Simulation summary

- Ca<sub>4</sub>BiTe<sub>2</sub>Br [I4/mmm]: GGA-PBEsol elastic tensor component C<sub>13</sub> 13.21 GPa, elastic tensor component C<sub>33</sub> 67.76 GPa, elastic tensor component C<sub>44</sub> 16.09 GPa, VRH Poisson's ratio 0.242, longitudinal wave velocity of the polycrystalline aggregate 3.721 km/s, transverse wave speed c<sub>T</sub> in a polycrystalline solid 2.169 km/s
- ordered GaTe<sub>0.5</sub>S<sub>0.5</sub> [P6<sub>3</sub>mc], at 2 GPa: HSE06+D3 theoretical band gap 1.37 eV
- TaV<sub>2</sub>SiC<sub>4</sub> [P3m1], +2% biaxial strain in the (10-10) plane: GGA-PBEsol density of states within about 0.2 eV of the Fermi energy 0.627 states/eV per atom, energy relative to the unstrained structure 10.47 meV atom⁻¹, average in-plane stress (σ<sub>xx</sub> + σ<sub>yy</sub>)/2 (tensile > 0) 7.096 GPa
- Cs<sub>2</sub>CdCl<sub>3</sub>I [I4mm]: r²SCAN mean atomic volume 37.2 A^3/atom
- LiAgIn<sub>2</sub>Se<sub>2</sub>S<sub>2</sub> [C2]: HSE12s electron effective mass m* 0.21 m_0
- WNb3Se4Te4 [P3m1]: rVV10 formation energy per atom -0.45 eV/atom
- AgInSnSe<sub>4</sub> [I-4]: r2SCAN+SOC mean atomic volume 28.7 A^3/atom
- TiSi2C3 [I-4m2], -0.75% uniaxial strain along [001]: PBEsol on HSE06 bands + spin-orbit coupling μ<sub>n</sub> (directional avg., T = 300 K) 95.51 cm² V⁻¹ s⁻¹, electron mobility along the stress direction at 300 K 26.05 cm² V⁻¹ s⁻¹, average electron mobility perpendicular to the stress at 300 K 130.2 cm² V⁻¹ s⁻¹
- Y6WO12 [R-3], -3% biaxial strain in the (11-20) plane: GGA-PBEsol energy relative to the unstrained structure 20.28 meV atom⁻¹, average in-plane stress (σ<sub>xx</sub> + σ<sub>yy</sub>)/2 (tensile > 0) -8.428 GPa
- Ga2Hf2O7 [C2/m]: GGA-PBEsol min. optical phonon freq. at Γ (imag. as negative) -88.08 cm^-1, average electronic part of the relative permittivity 4.419, direction-averaged n(0) 2.102
- PdPtSn<sub>2</sub> [Pmn2<sub>1</sub>]: MACE-MPA-0 (machine-learned potential) formation energy per atom -0.54 eV/atom
- CsH<sub>2</sub>I [Pmmn], +2.4% biaxial strain in the (001) plane, other dimensions held: WC energy relative to the unstrained structure 1.869 meV atom⁻¹, average in-plane stress (σ<sub>xx</sub> + σ<sub>yy</sub>)/2 (tensile > 0) 0.394 GPa
- ordered Zr<sub>0.5</sub>Ti<sub>0.5</sub>MoN<sub>2</sub> [Pmmm]: GGA-PBEsol (remark: without LO-TO splitting) highest optical phonon frequency at Γ 578 cm^-1
- HfSnPtSe<sub>6</sub> [P312]: vdW-DF-cx (remark: doubtful: it includes the strain energy of another functional's geometry) formation energy per atom -0.61 eV/atom
- Ca<sub>4</sub>MgTe<sub>3</sub>S<sub>2</sub> [Imm2]: HSE density 3.796 g cm⁻³, ⟨d<sub>NN</sub>⟩ 2.905 Å, lattice parameter a 4.203 Å, lattice constant b 6.168 Å, unit cell dimension c 21.31 Å, mean bond length at the S site for 6-fold coordination 2.947 Å
- Cu<sub>2</sub>CdSnS<sub>2</sub>Se<sub>2</sub> [C2], +1.5% biaxial strain in the (001) plane, other dimensions held: HSE theoretical smallest direct gap 0.876 eV, energy relative to the unstrained structure 4.315 meV atom⁻¹, average in-plane stress (σ<sub>xx</sub> + σ<sub>yy</sub>)/2 (tensile > 0) 1.933 GPa
- AlBN2 [P-4m2], at 2.5 GPa: DD-RSH-CAM theoretical smallest direct gap 5.253 eV
- PbGe<sub>2</sub> [I4<sub>1</sub>/amd]: r²SCAN (remark: doubtful; metallic, and in good metals electrons carry most of the heat; the lattice part leaves out scattering by electrons, so may be too high) lattice contribution to the c-axis thermal conductivity at 300 K 9.547 W/m-K
- Y2Si [I4/mcm]: r²SCAN formation energy per atom -0.56 eV/atom
- CaP [P-62m]: GGA-PBEsol theoretical smallest direct gap 0.992 eV
- Pd<sub>3</sub>In [Pm-3m], +1.5% biaxial strain in the (111) plane: HSE mean Fermi speed 5.231 10⁵ m/s, energy relative to the unstrained structure 5.166 meV atom⁻¹, average in-plane stress (σ<sub>xx</sub> + σ<sub>yy</sub>)/2 (tensile > 0) 3.287 GPa
- PtCuIn<sub>4</sub> [I422]: PET-OMat-S (machine-learned potential) (remark: without LO-TO splitting) highest optical phonon frequency at Γ 179 cm^-1
- V<sub>2</sub>MnRu<sub>3</sub> [P4/mmm]: MGGAC (remark: not the ground state) magnetic moment per atom 0.77 μB per atom
- ZrSnS<sub>2</sub>Te<sub>2</sub> [P3m1]: r2SCAN+D3(BJ) density of states within about 0.2 eV of the Fermi energy 0.162 states/eV per atom, Voigt–Reuss–Hill shear modulus 15.74 GPa, E<sub>VRH</sub> 40.28 GPa, elastic tensor component C<sub>11</sub> 87.30 GPa, elastic tensor component C<sub>12</sub> 33.30 GPa, elastic tensor component C<sub>13</sub> 15.06 GPa